First-principles data

aqueous [Fe(NH3)(H2O)5]³⁺, octahedral, sextet by B3LYP-D4/C-PCM with no outer waters -> bond distance between Fe and the ammonia nitrogen 2.094 Å, shortest Fe–Ow bond distance 2.043 Å, max. iron–water bond length r(Fe–Ow) 2.063 Å